First-principles data

- tetragonal TiCuGeAs (P4/nmm, no. 129): PBE volume 15 Å³ per atom